Calculated properties

Q: What does r2SCAN+rVV10 give for a shorted capacitor of polar (Pca21) Hf0.5Zr0.5O2 (001) between RuAl(110) electrodes (8 cation planes thick, ordered alloy, CsCl-type RuAl strained to fit the film, abrupt single-domain model, polarization counted from cubic fluorite, with 1/2 N added for each outermost cation at its top interface, polarized away from the top interface, at the interface that the polarization points toward) (remark: not checked against measurements; the film reconstructed here)?
A: The areal density of contacts from the film's Zr to the electrode's Ru is 8.8 per nm², the shortest length of contacts from the film's Zr to the electrode's Ru is 2.49 Å, the mean length of contacts from the film's Zr to the electrode's Ru is 3.14 Å, the areal density of contacts from the film's Hf to the electrode's Ru is 7.6 per nm², the shortest length of contacts from the film's Hf to the electrode's Ru is 2.59 Å and the mean length of contacts from the film's Hf to the electrode's Ru is 3.11 Å.